Computed values

HSE06 on r2SCAN geometries predicts that an O atom (bonded to 1 In, 1 Ga and 1 Zn; 2.82 Å from the defect) at an O vacancy (charge 0; the missing O was bonded to 1 In, 1 Ga and 1 Zn; nearest metals In at 1.6 Å, Ga at 1.6 Å, Zn at 2.7 Å, Zn at 3.1 Å and Ga at 3.4 Å) in amorphous InGaZnO4 (remark: such values missed their lab check; a learned potential made the glass) has a nuclear quadrupole coupling constant C_Q of ¹⁷O of 5.07 MHz.